DFT results

compound & space group & system & functional & volume [Å^3/atom] \\
\hline
MoOs3 & Pmmn & - & HSE06 hybrid DFT & 14.2 \\
AlGaSnBi2 & P42/mmc & - & PET-OMat-S (machine-learned potential) & 26.7 \\
CuCdAlSe$_{3}$ & Cm, #8 & - & HSE06 hybrid DFT & 24.0 \\
C$_{14}$H$_{16}$N$_{2}$S$_{6}$ & P-1, #2 & external pressure of 4 GPa & rVV10 & 9.5 \\